First-principles data

NbO-type tungsten mononitride; PET-OMAD-S (machine-learned potential); longitudinal wave speed cL in a polycrystal 6.587 km/s; transverse acoustic velocity vT in polycrystalline form 3.758 km/s; Debye temperature from elastic constants 552.3 K